amorphous InGaZnO4 of low density (4.75 g/cm³), In atom (bonded to 5 O; 3.77 Å from the defect) at an O vacancy holding one H (charge +1; as H on metal; the missing O was bonded to 1 In and 3 Zn; nearest metals Zn at 1.9 Å, In at 1.9 Å, Zn at 2.0 Å, Zn at 3.1 Å and Zn at 3.2 Å); r2SCAN meta-GGA (remark: not checked against measurements; a learned potential made the glass; without the cell's charged background, about 0.2 eV higher per unit of positive charge; with the core hole its sign may differ); In 1s BE shift (initial state only) vs. mean In BE of the defect-free film: 0.24 eV; defect-induced initial-state shift in the In 1s binding energy of the same atom: 0.08 eV
a-InZnO (In:Zn = 5:1), In atom (bonded to 6 O; 2.92 Å from the defect) at interstitial H (charge +1; as a hydroxyl; nearest metals Zn at 2.2 Å, In at 2.5 Å, In at 2.5 Å, Zn at 2.7 Å and In at 2.8 Å); r2SCAN meta-GGA (remark: not checked against measurements; a learned potential made the glass; without the cell's charged background, about 0.2 eV higher per unit of positive charge; with the core hole its sign may differ); In 1s BE shift (initial state only) vs. mean In BE of the defect-free film: 0.11 eV; defect-induced initial-state shift in the In 1s binding energy of the same atom: 0.11 eV
In-Ga-Zn oxide (amorphous, 10:1:1 metal atomic ratio), In atom (bonded to 6 O; 3.91 Å from the defect) at an O vacancy (charge 0; the missing O was bonded to 2 In and 1 Zn; nearest metals In at 1.7 Å, In at 1.9 Å, Zn at 2.1 Å, In at 3.4 Å and In at 3.5 Å); r2SCAN meta-GGA (remark: not checked against measurements; a learned potential made the glass; it may ionize in a larger cell; with the core hole its sign may differ); In 1s BE shift (initial state only) vs. mean In BE of the defect-free film: 0.29 eV; defect-induced initial-state shift in the In 1s binding energy of the same atom: 0.11 eV
In-Ga-Zn oxide (amorphous, 3:1:1 metal atomic ratio), In atom (bonded to 6 O; 3.51 Å from the defect) at an O vacancy holding two H (charge 0; as two H on metals; the missing O was bonded to 1 In and 3 Zn; nearest metals Zn at 1.9 Å, Zn at 2.1 Å, In at 2.1 Å, Zn at 2.8 Å and Zn at 3.3 Å); r2SCAN meta-GGA (remark: not checked against measurements; a learned potential made the glass; with the core hole its sign may differ); In 1s BE shift (initial state only) vs. mean In BE of the defect-free film: -0.15 eV; defect-induced initial-state shift in the In 1s binding energy of the same atom: -0.12 eV